## amorphous HfO2 surface bearing 6.7 OH groups per nm², reaction O-H* + ZrCl4 → O-ZrCl3* + HCl at a full inhibitor layer of (dimethylamino)trimethylsilane (bound by SiMe3(NMe2) + H* → SiC3H9* + C2H7N; 2.5 per nm²), less one molecule per cell,, cell footprint 1.19 nm²
ωB97M-V//r2SCAN+rVV10 results
remark: not checked against measurements; one patch of a glass that a learned potential made
ΔE‡ relative to the separated reactants: -1.39 eV
ETS − EIS, with the adsorbed state as initial state (IS): 1.05 eV
increase in TS energy caused by the inhibitor, relative to the uninhibited surface, each at its best site: 0.27 eV
ΔE_rxn (separated reactants → adsorbed products): -1.82 eV
reaction energy from the separated reactants to the separated products: -1.56 eV